Simulation summary

formula & space group & case & expt. & functional & remark & result \\
\hline
BaSrTi2N4 & P4mm & temperature: 300 & - & Boltzmann equation in PET-OMAD (on a structure that the potential relaxed and DFT didn't) & - & phonon MFP at 50% of cumulative κ_L at room temperature from the Boltzmann transport equation with an MLIP 9.5 nm \\
CsLiMoSe4 & I-4 & - & - & r²SCAN+rVV10 & - & cell volume per atom 30 Å³ per atom \\
PSF3 & P-3m1 & - & - & the Bethe-Salpeter equation for an X-ray absorption spectrum (on r²SCAN's bands) & - & Bethe–Salpeter P 1s photoabsorption cross section at the lowest-energy peak 1.072 Mb \\
LaAuSn3 & I4mm & - & - & r²SCAN & - & mass density 8.48 g cm⁻³; formation energy ΔE_cp relative to the most competing phases 145 meV/atom; cohesive energy of the solid 3.86 eV/atom; DOS(E_F) 0.41 per eV per atom \\
CsCdSb & P63/mmc & - & - & r²SCAN+rVV10 & - & cell volume per atom 40 Å³ per atom \\
Tm2Cd5Zn2 & C2/m & - & - & r²SCAN & 4f moments left out & net magnetization 0.0 μB/atom \\
PaPS & P21/c & - & - & r²SCAN, of the electrons alone, at long wavelengths & - & birefringence Δn 0.601; real part of the refractive index 4.131 \\
AcHfO3 & Pm-3m & - & - & r²SCAN & - & mass density 10.45 g cm⁻³; formation energy ΔE_cp relative to the most competing phases 231 meV/atom; cohesive energy of the solid 7.05 eV/atom; DOS(E_F) 0.35 per eV per atom \\
β-HfF4 & - & - & size of the birefringence = 0.04 (at 589 nm) & r²SCAN, of the electrons alone, at long wavelengths & - & real part of the refractive index 1.614; birefringence Δn 0.051 \\
Ba2N & P-31m & - & - & r²SCAN & - & net magnetization 0.1 μB/atom \\
In2SiF6 & Fm-3m & - & - & HSE & - & heat of formation -2.6 eV/atom \\
GaB2F7 & P1 & - & - & r²SCAN+D4 & - & mass density 2.68 g cm⁻³ \\
SrNiCo2O6 & C2/m & - & - & r²SCAN+U & - & Raman shift of the strongest line above 50 cm⁻¹ 603 cm-1; Raman scattering efficiency of the strongest peak above 50 cm⁻¹ 10258.6 10⁻⁹ per cm and steradian; differential Raman cross-section per unit volume summed over all non-LO lines above 50 cm⁻¹ 15951.3 10⁻⁹ per cm and steradian; area of the strongest Raman peak normalized to the total area above 50 cm⁻¹ (LO phonons omitted) 64 %; maximum phonon frequency ω_max at the Gamma point (no NAC) 658 cm-1 \\
Pt3GeSi5 & Imm2 & - & - & r²SCAN & - & net magnetization 0.0 μB/atom \\
ordered Ge0.75Si0.25O2 & Cmmm & - & - & r²SCAN & - & m_e* 0.33 m_0 \\
W2O3Br4 & C2/m & - & - & r²SCAN & the magnetic order is undecided & maximum local magnetic moment 0.31 μ_B; saturation magnetic polarisation J_s 0.09 T; magnitude of the spin polarisation P at the Fermi energy 62 %; E(lowest non-FM order) − E(FM) 3 meV per magnetic atom \\
TiTaRu2 & Fm-3m & - & - & phonons alone in PBEsol, at 300 K & - & electron MFP at room temperature 3.8 nm \\
Nb2CS2 & R-3m & - & - & r²SCAN & - & solar absorptance of a flat surface 54 %; Q_LSP (−ε′/ε″) at 633 nm 0.00; R at 633 nm 30 %; daylight transmittance at a film thickness of 10 nm 42 % \\
ordered ZrSe1.5S1.5 & Pm & - & - & r²SCAN+rVV10 & - & computed E_g 0.9 eV \\
GaSe & C2/m & - & GaSe (phase not stated): hole mass = 0.5 m_e (density-of-states, approximate value, p-type, Hall constant) & r²SCAN+rVV10 & - & effective hole mass m_h* along the direction of largest mass 1.78 m_0; energy separation to the next band at the valence band maximum 1.17 eV; minimum interband spacing to the next-higher band over near-edge electron states 0.52 eV; minimum splitting between the top two valence bands near the VBM 1.07 eV; mean in-plane effective mass of holes m_h* 0.27 m_0 \\
Li2CuAlAs2 & Ibam & - & - & r²SCAN+rVV10 & without LO-TO splitting & maximum zone-center phonon frequency (no LO-TO splitting) 391 cm-1 \\
NaAuZn & Pnma & - & - & r²SCAN+rVV10 & - & spectral width of the hyperbolic region 0.00 eV; chroma √(a*² + b*²) 1; color coordinate L* 85; CIELAB red–green component 0.00; b* -1; smallest eigenvalue of the plasma frequency tensor 5.30 eV \\
Au5Hg & C2/m & - & - & r²SCAN & - & mass density 18.12 g cm⁻³; formation energy ΔE_cp relative to the most competing phases 34 meV/atom; cohesive energy of the solid 2.90 eV/atom; DOS(E_F) 0.28 per eV per atom \\
LaAg(CO3)2 & R3 & - & - & r²SCAN & - & mass density 4.94 g cm⁻³; formation energy ΔE_cp relative to the most competing phases 47 meV/atom; cohesive energy of the solid 5.83 eV/atom \\
MgHfBi & P4/nmm & - & - & r²SCAN & - & plasma frequency anisotropy ω_p,mid/ω_p,min 14.9 \\
LuTe3 & Cmcm & - & - & anisotropic Eliashberg theory in PBEsol & - & superconducting critical temperature T_c (anisotropic Migdal–Eliashberg) 0.1 K \\
SbPoCl & P63mc & - & - & HSE06 with spin-orbit coupling & - & fraction of the CBM spin texture along a single axis (HSE06) 53 %; CBM spin splitting (HSE06) 0.000 meV; HSE06+SOC band gap 0.07 eV; fraction of the valence-band-edge spin texture along a single axis (HSE06) 50 %; HSE06 spin-splitting energy ΔE at the VBM 60 meV; α_R (CBM, HSE06) 0.06 eV Å \\
CrF6 & R-3 & - & - & r²SCAN+rVV10 & - & magnitude of the lattice energy 54.9 kJ mol⁻¹ \\
Ti2SbN & P63/mmc & - & - & r²SCAN & - & net magnetization 0.0 μB/atom \\
Na2Sb2B2O7 & P-3m1 & - & - & r²SCAN+rVV10 & - & net magnetization 0.0 μB/atom \\
Sr2PdO3 & Immm & - & - & r²SCAN & - & heat of formation -2.3 eV/atom \\
Ra3Ba & Pm-3m & - & - & r²SCAN & - & heat of formation 0.0 eV/atom \\